Within LAK on r2SCAN geometries, a Zn atom (neighbours O at 1.86, 2.02, 2.11 and 2.18 Å; H at 1.68 Å; nearest metal Zn at 2.71 Å; 1.68 Å from the defect) at interstitial H (charge 0; as H on metal; nearest metals Zn at 1.7 Å, Zn at 1.7 Å, Zn at 2.6 Å, Zn at 2.7 Å and Zn at 3.0 Å) in non-crystalline InGaZnO4 formed by cooling at 270 kelvin per picosecond (remark: a learned potential made the glass; this form is never the stable one in HSE06) is found to have a spin-up minus spin-down s-electron count in the atomic PAW sphere of -0.001 electrons, an on-site p spin magnetisation within the PAW radius of -0.007 electrons and a d-orbital spin population in the atom's PAW sphere of 0.083 electrons.